formula & symmetry & method & formation energy [eV/atom] \\
\hline
HgSb2Se2Cl2 & C2/m, monoclinic & r2SCAN+rVV10 & -0.52 \\
BaCaGaGeN & P21/m, monoclinic & r²SCAN & -0.75 \\
Sr2Pt4ZnSi3 & P-4m2 & r²SCAN & -0.94 \\
TaNb2Mn & I4/mmm & r²SCAN & 0.04 \\
Cs2VI5 & Fmm2, orthorhombic & r2SCAN+U+rVV10 & -1.16 \\
K4TlCl5 & Immm, orthorhombic & r2SCAN+rVV10 & -2.07 \\
K2SbO2(PO4) & Pnma, orthorhombic & r²SCAN & -2.15 \\
La4N & Pm-3m & r2SCAN+rVV10 & -0.57 \\
BaMgBiH & P3m1 & r2SCAN+rVV10 & -0.81 \\
CaLaZnGe & F-43m, cubic & r²SCAN & -0.55 \\
Dy2Tl & Pmmn, orthorhombic & r²SCAN & -0.39 \\
Y2CoIn & P4/mmm, tetragonal & r²SCAN & -0.40 \\